Calculated properties

Formula & Symmetry & System & Method & Remark & Result \\
\hline
ZnO (zinc oxide) & - & N$_{\mathrm{O}}$-Li$_{\mathrm{i}}$ associate & PBE0 & N_O–Li_i(+4) may not be converged; the host may rearrange around N_O(+3) & binding energy of the complex (energy released on pairing) for N$_{\mathrm{O}}^{3+}$ + Li$_{\mathrm{i}}^{+}$ -> (N$_{\mathrm{O}}$–Li$_{\mathrm{i}}$)$^{4+}$ -1.14 eV \\
diamond-cubic Ge & Fd-3m & Al on Ge's site next to S on Ge's site & hybrid DFT (HSE06) & - & binding energy of the complex (energy released on pairing) for Al$_{\mathrm{Ge}}^{-}$ + S$_{\mathrm{Ge}}^{2+}$ -> (Al$_{\mathrm{Ge}}$–S$_{\mathrm{Ge}}$)$^{+}$ 1.17 eV; binding energy of the complex (energy released on pairing) for Al$_{\mathrm{Ge}}^{-}$ + S$_{\mathrm{Ge}}^{+}$ -> (Al$_{\mathrm{Ge}}$–S$_{\mathrm{Ge}}$)$^{0}$ 0.93 eV; binding energy of the complex (energy released on pairing) for Al$_{\mathrm{Ge}}^{-}$ + S$_{\mathrm{Ge}}^{0}$ -> (Al$_{\mathrm{Ge}}$–S$_{\mathrm{Ge}}$)$^{-}$ 0.77 eV \\